Computed values

crystal	method	remark	result
single Ru adatom on a pseudomorphic Ag monolayer on Ru(0001)	GGA-PBEsol	not checked against measurements; the added element's arrangement is assumed	ΔE_hop, easy direction 0.040 eV
a single Hf adatom on Cu(100)	r2SCAN+rVV10	this method missed its lab check on barriers	ΔE_hop, easy direction 0.562 eV; barrier for replacement of a surface-layer atom by the adatom (exchange process) 0.727 eV